We ran PET-OMat-S (machine-learned potential) on MnFe3PtNi3 in No. 115 and found that its bulk modulus is 228 GPa.
When TaMo7 in No. 123 is calculated with EAM (force field), the average volume per atom is 16 Å³ per atom.
We ran BEEF-vdW on YPd in No. 62 and found that its calculated energy band gap is 0.0 eV.
We ran PET-OMat-S+D3(BJ) (machine-learned potential) on Mg2SnZnSe4 in C2/m and found that its average volume per atom is 21 Å³ per atom.